Calculated properties

CsScHf$_3$Zr$_8$N$_{16}$ (P$\bar{3}$m1) was studied in r²SCAN, where its relative mass increase Δm/m$_0$ for the first Cu uptake step equals 45.7 %.